First-principles data

At the PET-OMAD-S+D3(BJ) (machine-learned potential) level, ordered AgGaTe0.5S1.5 in C2 shows a largest normal-mode wavenumber at the simulation cell's Brillouin-zone center of 351.8 cm⁻¹ and an AgGaS2–AgGaTe2 mixing energy (I-42d endmembers as reference) of 19.65 meV/atom.

At the r2SCAN-L level, CdPt2Si2 in C2/m (on the lattice of MgPt2Si2) shows a DOS within ~0.2 eV of EF of 0.326 states/eV per atom.

At the vdW-DF2 level, HfTiCu in P4/nmm shows an enthalpy of formation of -0.14 eV/atom.

According to DFT (PBEsol), Cd4Al2AsPN8 in Pm has a transverse acoustic velocity vT in polycrystalline form of 3.417 km s⁻¹ and a ΘD (elastic) of 491.7 K.

At the DFT (r2SCAN) level, PbSi2CGe2 in P3m1 (+1% biaxial strain in the (11-20) plane) (remark: without LO-TO splitting) shows a top zone-centre optical mode of 723 cm⁻¹.

At the HSE06+D3(BJ) level, HfZrSnSe6 in P312 shows an average volume per atom of 24.3 Å³/atom.

At the DFT (r2SCAN) level, strontium hafnate (SrHfO3) in Cmcm shows an enthalpy of formation of -3.55 eV/atom. Experimentally, SrHfO3 (Pnma) has a formation enthalpy of -426.26 kcal/mol (298 K).

At the hybrid DFT (HSE06) level, ordered HfAuIn0.25Ga0.75 in P-43m (at 3 GPa) shows a calculated smallest direct gap of 0.769 eV.

At the DFT (r2SCAN) level, Ba2GaNbO6 in Fm-3m (+3% biaxial strain in the (111) plane, other dimensions held) shows an E_strained − E_unstrained of 28.32 meV/atom and an average in-plane stress (σxx + σyy)/2 (tensile > 0) of 10.73 GPa.

At the DFT (LDA) level, Ti4SiN3 in R-3m shows a DOS within ~0.2 eV of EF of 0.548 states/eV per atom.

At the DFT (PBEsol) level, CsTlO2 in R-3m (-1.5% biaxial strain in the (0001) plane) shows a static k value of 16.1.

At the PET-OMAD-S (machine-learned potential) level, TaNbAsP in Pmm2 shows an enthalpy of formation of -0.86 eV/atom.

At the DFT (r2SCAN) level, CoPt8 in I4/mmm shows a spin polarization near the Fermi level of -15.34 %.

According to HSE03, Ta3Mo in Immm has a DOS within ~0.2 eV of EF of 0.789 states/eV per atom and an average Fermi velocity of 5.062 10⁵ m/s.

According to DFT (r2SCAN), Cu4TiTe4 in I-42m has a calculated band gap of 1.07 eV.

According to r2SCAN+D4, Cd3Zn4Se7 in R3m (+1% biaxial strain in the (0001) plane) has an average volume per atom of 25.3 Å³/atom.